{"compound": "BaRhSi", "space_group": "P4/nmm, #129", "method": "anisotropic Eliashberg theory in PBEsol", "superconducting transition temperature from anisotropic Eliashberg theory [K]": 0.0}
{"compound": "HfTi3Al2", "space_group": "P-6m2, #187", "method": "anisotropic Eliashberg theory in PBEsol", "superconducting transition temperature from anisotropic Eliashberg theory [K]": 1.3}
{"compound": "Sr2PaN2", "space_group": "P-3m1, #164", "method": "anisotropic Eliashberg theory in PBEsol", "superconducting transition temperature from anisotropic Eliashberg theory [K]": 0.4}
{"compound": "BaRuP", "space_group": "P4/nmm, #129", "method": "anisotropic Eliashberg theory in PBEsol", "superconducting transition temperature from anisotropic Eliashberg theory [K]": 0.0}
{"compound": "CsRhAuAs", "space_group": "P4/nmm", "method": "anisotropic Eliashberg theory in PBEsol", "superconducting transition temperature from anisotropic Eliashberg theory [K]": 0.0}
{"compound": "KNi4Be2As2", "space_group": "P4/mmm", "method": "anisotropic Eliashberg theory in PBEsol", "superconducting transition temperature from anisotropic Eliashberg theory [K]": 0.0}
{"compound": "LaRh3B2", "space_group": "P6/mmm", "method": "anisotropic Eliashberg theory in PBEsol", "superconducting transition temperature from anisotropic Eliashberg theory [K]": 6.2, "measured": "superconducting temperature 2.82 K (CaCu5 type)"}
{"compound": "RhCu2", "space_group": "P-3m1, #164", "method": "anisotropic Eliashberg theory in PBEsol", "superconducting transition temperature from anisotropic Eliashberg theory [K]": 0.1}